| Crystal | Space group | System | Functional | Result |
|---|---|---|---|---|
| Nb8W | I4/mmm | - | r2SCAN | lattice parameter a 9.873 Å; unit-cell edge length c 3.276 Å; calculated density 9.643 g/cm3; mean NN distance 2.822 Å; min. internuclear distance 2.804 Å |
| Ga₇CuBa₂ | Cmm2, No. 35 | gallium-site silicon (site 1 of 5), 1/21 substitution | r2SCAN | lattice parameter a 6.349 Å; b lattice parameter 6.344 Å; unit-cell edge length c 10.77 Å; average distance from the dopant site to its 5 nearest neighbors 2.616 Å; change in average atomic volume -0.565 % |
| NbTa₃O₁₀ | Cm, No. 8 | oxygen-site nitrogen (site 8 of 8), 10% N doping | r2SCAN | lattice parameter a 7.664 Å; b lattice parameter 7.743 Å; unit-cell edge length c 6.899 Å; average distance from the dopant site to its 2 nearest neighbors 1.950 Å; change in average atomic volume 1.241 % |
| Bi2Te3-type indium sesquitelluride | R3̄m, No. 166 | indium-site germanium, 1/14 substitution | rVV10 | lattice parameter a 4.378 Å; unit-cell edge length c 28.95 Å; average distance from the dopant site to its 6 nearest neighbors 3.063 Å; change in average atomic volume -0.510 % |
| VTiO₄ | Pmc2₁, No. 26 | - | HSE06 | lattice parameter a 3.684 Å; b lattice parameter 8.908 Å; unit-cell edge length c 5.849 Å; calculated density 2.817 g/cm3; mean NN distance 1.769 Å; min. internuclear distance 1.644 Å |
| Zn₈Cu | I4/mmm, No. 139 | - | r2SCAN | lattice parameter a 8.064 Å; unit-cell edge length c 3.808 Å |
| TaAs₂ (tantalum diarsenide) | C2/m, No. 12 | arsenic-site aluminum (8-fold site), 1/32 substitution | r2SCAN | lattice parameter a 9.378 Å; b lattice parameter 3.412 Å; unit-cell edge length c 7.821 Å; average distance from the dopant site to its 8 nearest neighbors 2.900 Å; change in average atomic volume 0.029 % |
| L12 PtFe₃ | Pm3̄m, No. 221 | platinum-site ruthenium, 1/8 substitution | r2SCAN | lattice parameter a 3.745 Å; average distance from the dopant site to its 12 nearest neighbors 2.645 Å; change in average atomic volume 0.086 % |